{"compound": "Cs3CuS2", "space_group": "R-3c, #167", "method": "HSE06", "calculated band gap [eV]": 3.0}